an O vacancy with added S near the interface of amorphous SiO2 on amorphous InGaZnO4, 0.8 Å into the amorphous InGaZnO4 from interface 1 by r2SCAN meta-GGA (remark: one site in one model; the glass itself may hold the carrier; the passivant doesn't stay bonded at the defect; includes a wider rearrangement of the stack; an unsure charge correction; its depth differs with its charge; the same calculation in HSE06 missed its lab check) → ε(+6/0) − E_VBM, a-InGaZnO4 1.19 eV
Zn replacing Hf near the interface of an amorphous HfO2 layer on amorphous InGaZnO4, 0.5 Å into the amorphous HfO2 from interface 2, at a site bonded to 8 O by TASK (remark: one site in one model; a metastable level in HSE06; the glass itself may hold the carrier; involves a charge at which the stack's own anions bond to each other; not converged with the cell's size; the same calculation in HSE06 missed its lab check) → ε(0/-1) − E_VBM, a-InGaZnO4 0.83 eV
N on O's site near the interface of amorphous Al2O3 on amorphous InGaZnO4, 0.6 Å into the amorphous InGaZnO4 from interface 2, at a site bonded to 1 Al + 1 Ga + 1 In by r2SCAN meta-GGA (remark: one site in one model; a metastable level in HSE06; the glass itself may hold the carrier; includes a wider rearrangement of the stack; not converged with the cell's size; an unsure charge correction; the same calculation in HSE06 missed its lab check) → ε(+3/+2) − E_VBM, a-InGaZnO4 0.83 eV